formula & case & theory & remark & result \\
\hline
free-standing (111) slab of monoclinic (P21/c) HfO$_2$ with 5 cation layers & H$_2$O uptake: 4 per 49 Å² per face & one-shot HSE06 on r2SCAN+rVV10 orbitals and geometries & the same calculation in r2SCAN+rVV10 missed its lab check & surface energy (mean of both faces, relative to the crystal and free H2O at 0 K) -0.06 J/m2; energy change from the bare film (per H2O taken up, negative if favorable) -1.073 eV \\
free-standing ($\bar{1}$11) slab of monoclinic (P21/c) Hf$_{0.5}$Zr$_{0.5}$O$_2$ with 3 cation layers & layered Hf/Zr ordering, 4 adsorbed H$_2$O per face, 44 Å² surface cell & LDA on r2SCAN+rVV10 geometries & the same calculation in r2SCAN+rVV10 missed its lab check & surface energy (mean of both faces, relative to the crystal and free H2O at 0 K) -0.83 J/m2; energy change from the bare film (per H2O taken up, negative if favorable) -1.492 eV \\
unsupported (100) nanosheet comprising 8 cationic layers of t-ZrO$_2$ (P42/nmc) & indexed with a = 3.6 Å, b = 3.6 Å, c = 5.2 Å, (1×2) surface cell, unpassivated & r2SCAN on r2SCAN+rVV10 geometries & not checked against measurements; it may have no barrier to the lower form; only metastable & surface energy (mean of both faces) 1.56 J/m2; energy relative to the bulk monoclinic (P21/c) phase 534.7 meV per cation; magnitude of the difference between its faces' vacuum levels 0.42 eV \\